First-principles data

4H-silicon carbide in P6₃mc, #186, nickel interstitial defect, 4H, charge state +1, 1 unpaired electron(s), free-carrier–phonon scattering omitted, defect density 1e20 cm⁻³; r²SCAN + T-matrix and Boltzmann transport (remark: this method missed its lab check on dopants that give free carriers; the defect's scattering is probably a little low; leaves out scattering by the defect's spin or reorientation; rough, as its electronic state depends on the k-points); average rate of phonon scattering by defects at 2 THz 0.86 ns⁻¹; average rate of phonon scattering by defects at 3 THz 99 ns⁻¹; average rate of phonon scattering by defects at 4 THz 110 ns⁻¹; average rate of phonon scattering by defects at 6 THz 150 ns⁻¹; average rate of phonon scattering by defects at 8 THz 100 ns⁻¹; average rate of phonon scattering by defects at 12 THz 92 ns⁻¹
ZnInGaO₄ (indium gallium zinc oxide) in R3m, #160, scandium atom occupying a gallium lattice site, ordered structure, neutral charge state, defect concentration 1×10²⁰ cm⁻³; PBEsol (partly with r²SCAN force constants) + T-matrix and Boltzmann transport (remark: the same calculation in r2SCAN missed its lab check; the real, disordered material conducts heat much less well); average rate of phonon scattering by defects at 2 THz 0.68 ns⁻¹